We ran HSE on the (100) surface of Na2HgSnSe4 in I-4 (13.5 Å film) and found that its E_surf is 0.20 J/m^2.
When a (11-20) slab of Au2SbTe in R-3m (slab thickness = 8.1 Å) is calculated with HSE (remark: doubtful: it includes the strain energy of another functional's geometry), the E_surf is 0.42 J/m^2.
We ran r2SCAN+SOC on a (100) slab of gersdorffite-Pca21 (NiAsS) (slab thickness = 11.2 Å) (remark: doubtful: it includes the strain energy of another functional's geometry) and found that its E_surf is 0.48 J/m^2.
We ran PET-OMat-S (machine-learned potential) on a (001) slab of BaAgVTe3 in P2_1/m (slab thickness = 9.5 Å) and found that its E_surf is 0.23 J/m^2.
When a (100) slab of Zr4NS in I4_1md (slab thickness = 7.9 Å) is calculated with HSE (remark: doubtful: it includes the strain energy of another functional's geometry), the E_surf is 1.65 J/m^2.
We ran Stillinger-Weber (force field) on a (010) slab of Cd2ZnSe3 in Imm2 (slab thickness = 18.9 Å) and found that its E_surf is 0.81 J/m^2.
When a (100) slab of HfPt7 in I4/mmm (slab thickness = 9.9 Å) is calculated with GGA-PBEsol, the E_surf is 2.34 J/m^2.
When a (100) slab of Ir2CuO6 in P4_2/mnm (slab thickness = 6.7 Å) is calculated with HSE (remark: doubtful: it includes the strain energy of another functional's geometry), the E_surf is 1.42 J/m^2.
We ran HSE12s on a (110) slab of Ir4Co in I4/m (slab thickness = 8.4 Å) (remark: doubtful: it includes the strain energy of another functional's geometry) and found that its E_surf is 3.37 J/m^2.
When a (010) slab of InAl2B2As5 in Cm (slab thickness = 7.5 Å) is calculated with r²SCAN, the E_surf is 0.66 J/m^2.
We ran SevenNet-0 (machine-learned potential) on a (110) slab of ScRuNiZn in F-43m (slab thickness = 6.4 Å) and found that its E_surf is 1.43 J/m^2.
When a (010) slab of RuSb in Pnma (slab thickness = 7.6 Å) is calculated with PET-OMat-S (machine-learned potential), the E_surf is 1.42 J/m^2.
We ran GGA-PBEsol on a (11-20) slab of CaZnAsH in R-3m (slab thickness = 4.1 Å) and found that its E_surf is 0.66 J/m^2.
When the (100) surface of K2CuNbSe4 in Fddd (7.1 Å film) is calculated with rev-vdW-DF2 (remark: doubtful: it includes the strain energy of another functional's geometry), the E_surf is 0.97 J/m^2.
When a (001) slab of CaO2 in Immm (slab thickness = 9.1 Å) is calculated with HSE, the E_surf is 0.73 J/m^2.
We ran GGA-PBEsol on a (110) slab of PbSe2 in Pa-3 (slab thickness = 10.1 Å) and found that its E_surf is 0.29 J/m^2.
We ran GGA-PBEsol on a (110) slab of TiRuPtAl in P4mm (slab thickness = 6.6 Å) and found that its E_surf is 1.83 J/m^2.
When a (110) slab of CoFe in Pm-3m (slab thickness = 9.9 Å) is calculated with LDA (VWN) (remark: doubtful: it includes the strain energy of another functional's geometry), the E_surf is 2.82 J/m^2.
When the (100) surface of LaSe2 in Immm (4.3 Å film) is calculated with GGA-PBEsol, the E_surf is 0.56 J/m^2.
We ran mBEEF on a (11-20) slab of NbCu2 in P6/mmm (slab thickness = 6.4 Å) (remark: doubtful: it includes the strain energy of another functional's geometry) and found that its E_surf is 2.14 J/m^2.
When a (010) slab of Ca2Zn3Al in Cm (slab thickness = 4.5 Å) is calculated with HSE (remark: doubtful: it includes the strain energy of another functional's geometry), the E_surf is 0.92 J/m^2.
When a (100) slab of TaFeSi in Pnma (slab thickness = 6.1 Å) is calculated with r²SCAN, the E_surf is 3.04 J/m^2.
When a (010) slab of Na2AuCoO4 in Amm2 (slab thickness = 3.6 Å) is calculated with MACE-MPA-0 (machine-learned potential) (remark: not the ground state), the E_surf is 0.33 J/m^2.
When the (10-10) surface of LaPdSn in P-62m (13.1 Å film) is calculated with HISS (remark: doubtful: it includes the strain energy of another functional's geometry), the E_surf is 1.14 J/m^2.
We ran r²SCAN on a (100) slab of LaYBi in P4/nmm (slab thickness = 11.5 Å) and found that its E_surf is 0.95 J/m^2.
We ran GGA-PBEsol on a (111) slab of Ni2Si in Fm-3m (slab thickness = 15.2 Å) and found that its E_surf is 1.61 J/m^2.
When a (11-20) slab of LiSrZnF6 in P312 (slab thickness = 7.7 Å) is calculated with HSE (remark: doubtful: it includes the strain energy of another functional's geometry), the E_surf is 0.34 J/m^2.
We ran HISS on a (010) slab of Na2UO3 in C2/m (slab thickness = 10.2 Å) (remark: doubtful: it includes the strain energy of another functional's geometry) and found that its E_surf is 0.71 J/m^2.
When the (001) surface of Zr4NbC4 in I4/m (4.7 Å film) is calculated with GGA-PBEsol, the E_surf is 1.87 J/m^2.
When a (100) slab of In3Ga2Sn2 in C2/m (slab thickness = 10.2 Å) is calculated with HSE (remark: doubtful: it includes the strain energy of another functional's geometry), the E_surf is 0.45 J/m^2.
We ran r2SCAN+SOC on a (11-20) slab of InBi in P-6m2 (slab thickness = 5.1 Å) and found that its E_surf is 0.28 J/m^2.
When a (001) slab of Au3Ag2Sn2 in C2/m (slab thickness = 12.7 Å) is calculated with GGA-PBEsol, the E_surf is 0.83 J/m^2.